Calculated properties

rutile GeO2 in P42/mnm, Nb substituting for Ge, 1 in 16 by r2SCAN+rVV10 (remark: doubtful: it includes the strain energy of another functional's geometry) → substitutional energy -2.0 eV